- Ru(PF3)5/Ru(0001) adsorption system: optB88-vdW//rev-vdW-DF2 (remark: the same calculation in rev-vdW-DF2 missed its lab check on binding energies) harmonic free energy of adsorption at 10 Pa (200 °C) 0.68 eV, harmonic free energy of adsorption at 10 Pa (300 °C) 0.96 eV, harmonic free energy of adsorption at 10 Pa (400 °C) 1.24 eV
- CHCCCH/Mo(110) adsorption system: RPBE//rev-vdW-DF2 (remark: the same calculation in rev-vdW-DF2 missed its lab check on binding energies) harmonic free energy of adsorption at 10 Pa (200 °C) -3.22 eV, harmonic free energy of adsorption at 10 Pa (300 °C) -2.93 eV, harmonic free energy of adsorption at 10 Pa (400 °C) -2.64 eV
- HCHO on Si-terminated tetragonal MoSi2(112): optB88-vdW//rev-vdW-DF2 (remark: the same calculation in rev-vdW-DF2 missed its lab check on binding energies) harmonic free energy of adsorption at 10 Pa (200 °C) -0.49 eV, harmonic free energy of adsorption at 10 Pa (300 °C) -0.23 eV, harmonic free energy of adsorption at 10 Pa (400 °C) 0.03 eV